Calculated properties

Formula; Case; Functional; Remark; Result
amorphous SiO2 film surface with an areal OH density of 4.1/nm²; reaction O-H* + HfI4 → O-HfI3* + HI, 1.45 nm² slab cell, gas phase at 10 Pa; transition-state theory on r2SCAN+rVV10; "this method missed its lab check on sticking probabilities; one patch of a glass that a learned potential made; the adsorbed and transition states count from slightly different forms of the surface; the slab has a lower form"; "Arrhenius activation energy of the reaction from the adsorbed state (250 °C) 0.41 eV; log10 of the prefactor of the reaction from the adsorbed state in s⁻¹ (250 °C) 13.8; log10 of the rate constant of the reaction from the adsorbed state in s⁻¹ (250 °C) 9.8"
clean Ru(0001) surface; "reaction [C4H9S]* + AlMe3 → Me* + [C4H9S]AlMe2 (AlMe3 = trimethylaluminium) at a full inhibitor layer of butanethiol (bound by BuSH → C4H9S* + ½ H2; 5.7 per nm²), 1.57 nm² slab cell, gas phase at 10 Pa"; transition-state theory on rev-vdW-DF2//r2SCAN+rVV10; "not checked against measurements; from a constrained structure, not a true saddle; the top may be a constrained point on the way into the layer; with estimated vibrations"; "Arrhenius activation energy of the reaction from the adsorbed state (250 °C) 2.15 eV; log10 of the rate constant of the reaction from the adsorbed state in s⁻¹ (250 °C) -8.7; log10 of the reverse rate constant in s⁻¹ (250 °C) 8.2; log10 of the reaction probability per collision (250 °C) -22.2"
non-crystalline Si3N4 with 4.3 surface NH2 and 4.3 surface NH per square nanometer; "reaction [C11H19O2]* + RuO4 → [C11H19O2]O2RuO2* at a full inhibitor layer of 2,2,6,6-tetramethyl-3,5-heptanedione (enol) (bound by Hthd + NH2* → C11H19O2* + NH3; 1.7 per nm²), less one molecule per cell,, 1.16 nm² slab cell, gas phase at 10 Pa"; transition-state theory on r2SCAN+rVV10; "not checked against measurements; its edge-sharing tetrahedra may be unusually reactive; one patch of a glass that a learned potential made; the reference layer relaxed to a lower form; the slab has a lower form; with estimated vibrations"; "Arrhenius activation energy of the reaction from the adsorbed state (250 °C) 0.48 eV; log10 of the prefactor of the reaction from the adsorbed state in s⁻¹ (250 °C) 12.0; log10 of the rate constant of the reaction from the adsorbed state in s⁻¹ (250 °C) 7.4; log10 of the reverse rate constant in s⁻¹ (250 °C) 1.1; log10 of the forward rate per site in s⁻¹, ignoring the reverse reaction (250 °C) 2.7"
clean W(110) surface; "reaction MoCp2H2 → MoH(C5H5)2* + H* (MoCp2H2 = bis(cyclopentadienyl)dihydridomolybdenum) at a full inhibitor layer of acetic acid (bound by AcOH → C2H3O2* + ½ H2; 7.4 per nm²), 1.48 nm² slab cell, gas phase at 10 Pa"; transition-state theory on r2SCAN+rVV10; "not checked against measurements; from a constrained structure, not a true saddle; the inhibitors move aside, over an unknown barrier; with estimated vibrations"; "Arrhenius activation energy of the reaction from the adsorbed state (250 °C) 5.25 eV; log10 of the prefactor of the reaction from the adsorbed state in s⁻¹ (250 °C) 12.2; log10 of the rate constant of the reaction from the adsorbed state in s⁻¹ (250 °C) -38.3; log10 of the reaction probability per collision (250 °C) -51.5"
amorphous Al2O3 film surface with an areal OH density of 7.2/nm²; "reaction Mo(MeCp)(CO)2(NO) → Mo(MeCp)(CO)(NO)* + CO (Mo(MeCp)(CO)2(NO) = dicarbonyl(methylcyclopentadienyl)(nitrosyl)molybdenum) at a full inhibitor layer of bis(dimethylamino)dimethylsilane (bound by SiMe2(NMe2)2 + H* → SiC4H12N* + C2H7N; 1.8 per nm²), less one molecule per cell,, 1.11 nm² slab cell, gas phase at 10 Pa"; transition-state theory on rev-vdW-DF2//r2SCAN+rVV10; "not checked against measurements; an unconfirmed saddle; one patch of a glass that a learned potential made; the slab has a lower form; with estimated vibrations"; "Arrhenius activation energy of the reaction from the adsorbed state (250 °C) 1.43 eV; log10 of the rate constant of the reaction from the adsorbed state in s⁻¹ (250 °C) -0.7; log10 of the reverse rate constant in s⁻¹ (250 °C) 5.9; log10 of the reaction probability per collision (250 °C) -11.9"
clean Cu(111) surface; "reaction Hf(NMe2)4 → C8H23HfN4* + H* (by C-H scission; Hf(NMe2)4 = tetrakis(dimethylamido)hafnium) at a full inhibitor layer of diethyl sulfide (bound by Et2S → C4H9S* + ½ H2; 2.7 per nm²), less one molecule per cell,, 1.48 nm² slab cell, gas phase at 10 Pa"; transition-state theory on rev-vdW-DF2//r2SCAN+rVV10; "not checked against measurements; with estimated vibrations"; "Arrhenius activation energy of the reaction from the adsorbed state (250 °C) 1.14 eV; log10 of the rate constant of the reaction from the adsorbed state in s⁻¹ (250 °C) -1.1; log10 of the reverse rate constant in s⁻¹ (250 °C) 8.5; log10 of the reaction probability per collision (250 °C) -13.1"
amorphous HfO2 film surface with an areal OH density of 6.7/nm²; "reaction O-H* + Hf(NMe2)4 → O-Hf(NMe2)3* + HNMe2 (Hf(NMe2)4 = tetrakis(dimethylamido)hafnium) at a full inhibitor layer of butylamine (bound by BuNH2 + OH* → C4H10N* + H2O; 4.2 per nm²), 1.19 nm² slab cell, gas phase at 10 Pa"; transition-state theory on r2SCAN+rVV10; "not checked against measurements; a surface atom is drawn up, over an unknown barrier; an unconfirmed saddle; one patch of a glass that a learned potential made; with estimated vibrations"; "Arrhenius activation energy of the reaction from the adsorbed state (250 °C) 2.38 eV; log10 of the prefactor of the reaction from the adsorbed state in s⁻¹ (250 °C) 9.9; log10 of the rate constant of the reaction from the adsorbed state in s⁻¹ (250 °C) -13.0; log10 of the reverse rate constant in s⁻¹ (250 °C) 10.4; log10 of the reaction probability per collision (250 °C) -26.1"
clean Mo(110) surface; reaction Si(OH)(OtBu)3 → Si(OH)(OtBu)2* + OtBu* (Si(OH)(OtBu)3 = tris(tert-butoxy)(hydroxy)silane), 1.12 nm² slab cell, gas phase at 10 Pa; transition-state theory on r2SCAN+rVV10; "this method missed its lab check on sticking probabilities; crowded by its periodic images; the adsorbed molecule has a nearly broken bond; with estimated vibrations"; "Arrhenius activation energy of the reaction from the adsorbed state (250 °C) 0.24 eV; log10 of the prefactor of the reaction from the adsorbed state in s⁻¹ (250 °C) 12.6; log10 of the rate constant of the reaction from the adsorbed state in s⁻¹ (250 °C) 10.3"